Calculated properties

We ran r2SCAN+rVV10 on TlIBr4 [C2/c, #15] and found that its Tl 6s orbital occupancy per atom is 1.2, its thallium 6s band centre (filled states only, valence band top at zero) is -6.04 eV, its Tl 6p orbital occupancy per atom is 1.4, its I 5p orbital occupancy per atom is 4.8, its iodine 5p band centre (filled states only, valence band top at zero) is -1.45 eV and its Br 4p orbital occupancy per atom is 5.2. We ran r2SCAN on RuTiBaP2 [I-4m2, #119] and found that its P 3p orbital occupancy per atom is 4.0 and its mean energy of the filled phosphorus 3p states measured from the Fermi level is -3.50 eV. When Zn2NiCa2 [Ibam, #72] is calculated with r2SCAN, the Ni 3d orbital occupancy per atom is 9.1, the mean energy of the filled nickel 3d states measured from the Fermi level is -1.82 eV, the Zn 3d orbital occupancy per atom is 10 and the mean energy of the filled zinc 3d states measured from the Fermi level is -7.32 eV. We ran r2SCAN+rVV10 on C4H3CuI2N2 [P212121, #19] and found that its Cu 3d orbital occupancy per atom is 9.8, its copper 3d band centre (filled states only, valence band top at zero) is -1.53 eV, its C 2p orbital occupancy per atom is 2.3, its carbon 2p band centre (filled states only, valence band top at zero) is -6.56 eV, its N 2p orbital occupancy per atom is 3.2 and its nitrogen 2p band centre (filled states only, valence band top at zero) is -5.64 eV. We ran r2SCAN on Sc2Pd4CuSn [R-3m] and found that its Sc 3d orbital occupancy per atom is 1.7, its mean energy of the filled scandium 3d states measured from the Fermi level is -2.73 eV, its Pd 4d orbital occupancy per atom is 9.3, its mean energy of the filled palladium 4d states measured from the Fermi level is -3.41 eV, its Cu 3d orbital occupancy per atom is 9.8 and its mean energy of the filled copper 3d states measured from the Fermi level is -2.33 eV. We ran r2SCAN+rVV10 on NbCs2I4F2 [I4/mmm, #139] and found that its Cs 5p orbital occupancy per atom is 6.0, its cesium 5p band centre (filled states only, valence band top at zero) is -8.02 eV, its Nb 4d orbital occupancy per atom is 3.1, its niobium 4d band centre (filled states only, valence band top at zero) is -3.38 eV, its I 5p orbital occupancy per atom is 5.4 and its iodine 5p band centre (filled states only, valence band top at zero) is -2.05 eV. When Sc2MgO4 [Fd-3m, #227] is calculated with r2SCAN, the Sc 3d orbital occupancy per atom is 1.2, the scandium 3d band centre (filled states only, valence band top at zero) is -2.05 eV, the O 2p orbital occupancy per atom is 5.1 and the oxygen 2p band centre (filled states only, valence band top at zero) is -1.58 eV. When Sc4RhPd2In [R-3m] is calculated with r2SCAN, the In 5s orbital occupancy per atom is 1.3, the mean energy of the filled indium 5s states measured from the Fermi level is -5.96 eV, the In 5p orbital occupancy per atom is 2.8 and the mean energy of the filled indium 5p states measured from the Fermi level is -2.29 eV. When La2Ni2Pd5In [P4/mbm] is calculated with r2SCAN, the La 5d orbital occupancy per atom is 2.2, the mean energy of the filled lanthanum 5d states measured from the Fermi level is -2.95 eV, the La 4f orbital occupancy per atom is 0.2, the mean energy of the filled lanthanum 4f states measured from the Fermi level is -2.01 eV, the Ni 3d orbital occupancy per atom is 8.9 and the mean energy of the filled nickel 3d states measured from the Fermi level is -1.40 eV. When W6NbTa5 [Immm, #71] is calculated with r2SCAN, the Ta 5d orbital occupancy per atom is 4.0, the mean energy of the filled tantalum 5d states measured from the Fermi level is -2.13 eV, the Nb 4d orbital occupancy per atom is 4.3, the mean energy of the filled niobium 4d states measured from the Fermi level is -2.13 eV, the W 5d orbital occupancy per atom is 5.0 and the mean energy of the filled tungsten 5d states measured from the Fermi level is -2.01 eV. We ran r2SCAN+rVV10 on Ba2MnZrSe5 [Cmc21] and found that its Ba 5p orbital occupancy per atom is 6.0, its barium 5p band centre (filled states only, valence band top at zero) is -12.44 eV, its Mn 3d orbital occupancy per atom is 5.3, its manganese 3d band centre (filled states only, valence band top at zero) is -2.39 eV, its Zr 4d orbital occupancy per atom is 2.6 and its Se 4p orbital occupancy per atom is 5.0. When Ru2FeMn [Imm2, #44] is calculated with r2SCAN, the Mn 3d orbital occupancy per atom is 5.6, the mean energy of the filled manganese 3d states measured from the Fermi level is -2.78 eV, the Fe 3d orbital occupancy per atom is 6.6, the mean energy of the filled iron 3d states measured from the Fermi level is -3.06 eV, the Ru 4d orbital occupancy per atom is 7.4 and the mean energy of the filled ruthenium 4d states measured from the Fermi level is -2.86 eV. We ran r2SCAN+rVV10 on Ag2SbS3 [Imm2, #44] and found that its Ag 4d orbital occupancy per atom is 9.8, its mean energy of the filled silver 4d states measured from the Fermi level is -3.18 eV, its Sb 5s orbital occupancy per atom is 1.6, its mean energy of the filled antimony 5s states measured from the Fermi level is -9.60 eV, its Sb 5p orbital occupancy per atom is 2.5 and its S 3p orbital occupancy per atom is 4.7. We ran r2SCAN on NaYbGeO4 [Pnma] and found that its Ge 4p orbital occupancy per atom is 1.0, its germanium 4p band centre (filled states only, valence band top at zero) is -3.98 eV, its O 2p orbital occupancy per atom is 5.0 and its oxygen 2p band centre (filled states only, valence band top at zero) is -2.30 eV. We ran r2SCAN+rVV10 on TbSb [Fm-3m] and found that its Tb 5d orbital occupancy per atom is 2.0, its Sb 5s orbital occupancy per atom is 1.5, its mean energy of the filled antimony 5s states measured from the Fermi level is -9.09 eV, its Sb 5p orbital occupancy per atom is 3.9 and its mean energy of the filled antimony 5p states measured from the Fermi level is -2.23 eV. We ran r2SCAN on MnSmB4 [Pbam, #55] and found that its Sm 5d orbital occupancy per atom is 2.2, its mean energy of the filled samarium 5d states measured from the Fermi level is -3.95 eV, its Mn 3d orbital occupancy per atom is 5.6, its mean energy of the filled manganese 3d states measured from the Fermi level is -2.68 eV, its B 2p orbital occupancy per atom is 2.5 and its mean energy of the filled boron 2p states measured from the Fermi level is -4.26 eV.